First-principles data

* atomic Al adsorbed on Al-terminated Ni2Al3(10-11): rev-vdW-DF2 (remark: this method missed its lab check) formation energy relative to Al(s) -0.08 eV
* Pd segregated at the Σ3 (112)[1-10] symmetric tilt grain boundary in fcc Rh, one solute atom per 0.71 nm²: GGA-PBEsol (remark: the same calculation in r2SCAN missed its lab check) E_seg,min (from a bulk Rh substitutional site, negative if bound) -0.18 eV
* amorphous InGaO_x (In/Ga = 1/2), O vacancy holding one H (charge 0; as H on metal; the missing O was bonded to 4 Ga; nearest metals Ga at 1.7 Å, Ga at 2.0 Å, Ga at 2.1 Å, Ga at 2.1 Å and Ga at 3.3 Å): HSE06 on r2SCAN geometries (remark: not checked against measurements; a learned potential made the glass; this form is never the stable one in HSE06) square root of the second central moment of the full EPR spectrum due to In, Ga and H hyperfine interactions 73.4 mT, overall ESR hyperfine broadening from In, Ga and H nuclei (standard deviation σ, single dominant nucleus excluded) 36.6 mT, spin-density participation ratio normalised to a cell of about 180 atoms 0.038
* elementary step SiCl4* → SiCl3* + Cl* on tetragonal MoSi2(112) (Si termination) with CO pre-adsorbed at 8.1 per nm², 1.24 nm² cell: rev-vdW-DF2 (remark: this method missed its lab check on clean surfaces' barriers; the surface itself rearranges; the layer rearranges into a lower form than its reference; an adsorbed state may be short-lived; the layer has a lower arrangement that the search missed; counts from the reactant's rearranged layer; the top may be too high, as its layer is in a higher form than the reactant's; may include a further rebuilding of the surface) activation energy from the adsorbed reactant 1.09 eV
* amorphous InZnO_x (In/Zn = 1/2), O atom (bonded to 1 In and 3 Zn; 2.90 Å from the defect) at an O vacancy with one H 2.5 Å away (charge -1; as H on metal; the missing O was bonded to 1 In and 3 Zn; the metals nearest to the vacant site are In at 1.6 Å, Zn at 1.8 Å, Zn at 1.8 Å, Zn at 2.1 Å and In at 3.4 Å): r²SCAN (remark: not checked against measurements; a learned potential made the glass; it may ionize in a larger cell; metals trap two of the electrons, and in HSE06 such forms are almost never as stable as charge +1; without the cell's charged background, about 0.2 eV higher per unit of positive charge; with the core hole its sign may differ) initial-state chemical shift of the O 1s binding energy from its mean in the defect-free film 0.16 eV, initial-state chemical shift of the O 1s XPS binding energy from the same atom's defect-free value -0.30 eV
* clean Ge(111)-2×2 with adatoms, reaction GeH3CH3(g) → GeH2CH3* + H* (dissociative adsorption; GeH2CH3 goes to the Ge rest atom and H to the Ge adatom) at an adatom and the nearest rest atom (bare Ge and bare Ge), 1.66 nm² cell: r2SCAN+rVV10 transition-state interatomic distance of the Ge–Ge bond made in the reaction 2.75 Å, d(H–Ge) at the TS (bond formed) 1.90 Å, R(Ge-H) in the transition-state geometry, bond broken 1.79 Å, lower bound on the size of the imaginary frequency along the reaction coordinate at the TS 169 cm-1
* low quartz (silica), pair made of P substituting for Si and a H interstitial defect, net spin 1 μB at charge +1 and 0 μB at charge 0, in a metastable form at charge +1: r²SCAN (remark: one charge is never the lowest (negative U)) configuration-coordinate difference ΔQ between the q = +1 and q = 0 equilibrium geometries 4.38 amu^½ Å, peak atomic displacement for the +1/0 charge-state pair 0.78 Å
* amorphous In-Ga-Zn-O (In:Ga:Zn = 1:4:1), O atom (bonded to 2 In, 1 Ga and 1 Zn; 2.72 Å from the defect) at interstitial H (charge -1; as H on metal; nearest metals In at 1.9 Å, In at 2.1 Å, Ga at 2.8 Å, In at 3.0 Å and Ga at 3.0 Å): HSE06 on r2SCAN geometries (remark: such values missed their lab check; a learned potential made the glass; usually not the lowest form at this charge; the sign means little, as η is near 1) electric quadrupole coupling constant C_Q of the O-17 nucleus 2.63 MHz
* H2O adsorbed on Ru(0001) already carrying 2.9 PF3 adsorbates per square nanometre, 1.02 nm² cell: rev-vdW-DF2 net charge of the adsorbed species by Bader analysis 0.07 e, adsorption-induced work function change -0.40 eV, highest adsorbate normal-mode frequency (harmonic approximation) 3653 cm-1
* the reaction MoO2Cl2* → MoO2Cl* + Cl* on Mo(110) precovered with 7.1 CO per nm², 1.12 nm² cell: r2SCAN+rVV10//rev-vdW-DF2 (remark: the same calculation in rev-vdW-DF2 missed its lab check on clean surfaces' barriers) transition-state energy referenced to the vapour-phase reactant -4.16 eV, transition-state energy relative to that on the clean surface, both referenced to the gas phase 0.89 eV
* C (carbon) (Fd-3m, No. 227), substitutional O atom, charge -1, Cs but nearly C2v symmetry, atom: the defect's O, with 2 C as neighbours: r²SCAN largest wavenumber from the one-atom partial Hessian (rest of the lattice frozen) 844 cm-1, middle principal Einstein frequency of the atom with the rest of the lattice held fixed 681 cm-1, ν̃_E (softest axis, all other atoms fixed) 363 cm-1
* the aqueous cleavage of the Si-N bond of Si(NH2)3-N(SiH3)2 (a cluster model of silicon nitride) by water (helped by H3PO4), 3 further explicit waters, etchant at 1 mol/L, associative path: LC-ωPBE-D3(BJ)/SMD//B3LYP-D4 (remark: this method missed its lab check) ΔG‡ of TS4 measured from the separated reactants (Si–O bond-forming step, 25 °C) -17.2 kJ/mol, G(INT4, adduct) − G(separated reactants) at 25 °C -56.6 kJ/mol, relative Gibbs energy of intermediate 5 (adduct, 25 °C, separated reactants = 0) -92.7 kJ/mol, ΔG_rel(TS6) vs. separated reactants, H transfer, 25 °C -58.4 kJ/mol, G_rel of intermediate 6 (adduct, 25 °C, zero at isolated reactants) -63.6 kJ/mol, free energy of the seventh TS referenced to infinitely separated reactants (Si–N breaks) at 25 °C -29.8 kJ/mol
* TiN (titanium nitride) (Fm-3m, No. 225), ordered alloy with Si substituting for 1 of 8 Ti atoms, neutral Ti7SiN8 cell of symmetry Fm-3m, in tension along [100], other stresses relaxed: r²SCAN (remark: past the peak, where the crystal may have given way) volumetric strain at a tensile strain of 14.1% 9.0 %
* Si on Hf's site near the interface of Hf0.5Zr0.5O2/SiO2 on Si(001), 0.9 Å into the amorphous Hf0.5Zr0.5O2 from interface 2, the first interface of SiO2 with Hf0.5Zr0.5O2, at a site bonded to 6 O: HSE (remark: one site in one model) total spin moment in charge state 0 0.00 Bohr magnetons, shortest bond length of the Si atom, to O, charge state 0 1.583 Å, IAO-based partial atomic charge on Si at total charge 0 1.77 e
* Co_2 on Si(100)-(2×1) fully terminated by Cl at one Cl per dimer atom, lowest form found, including any reaction with the surface: r2SCAN+rVV10 (remark: an atom lies within the surface; the lowest form lies wholly beneath the top layer; it reacts with the surface, and a lower structure may well be missing) shortest Co-Co bond length in the cluster 2.44 Å, shortest distance to a surface Si atom 2.18 Å, Σq_Bader over the cluster atoms -0.97 e, cluster net spin magnetic moment from Hirshfeld analysis 1.4 Bohr magnetons, cluster–support adhesion energy, E_adh (gas-phase cluster fixed in the adsorbed geometry as reference, positive for binding) 5.74 eV
* SiCl4* → SiCl3* + Cl* elementary reaction on Si-terminated IrSi ((011) facet, axes b < a < c) with an Si precoverage of 7.6 per nm², 1.57 nm² cell: RPBE//rev-vdW-DF2 (remark: the saddle is mainly another motion than the bond's breaking; it binds differently on the clean surface) transition-state energy relative to that on the clean surface, both referenced to the gas phase -0.40 eV